HSE06 on r²SCAN+rVV10 geometries run on Sr substituting for Hf at a (011)-oriented head-to-tail 90° domain wall in ferroelectric orthorhombic HfO2 (Pca21), (a,c,b) twin with b↔c, q = -2 defect at (0, 0, 0) in nonpolar parent cell coordinates, DW area 74 Å² per defect (remark: not checked against measurements; the periodic cell distorts the wall's potential step; uncorrected for its images' field, which can attract the wall) finished: abs(E_domain 1 − E_domain 2) of the defect = 0.001 eV
PBEsol on r²SCAN+rVV10 geometries run on Gd substituting for Zr at the 180° domain wall on (100) in ferroelectric orthorhombic (Pca2_1) ZrO2, tetragonal mode preserved across the wall, polar layers in registry, charge state -1, defect at (0, 0, 0) in the nonpolar parent cell, one defect per 51 Å² of wall (remark: not checked against measurements; uncorrected for its images' field, which can attract the wall) finished: abs(E_domain 1 − E_domain 2) of the defect = 0.004 eV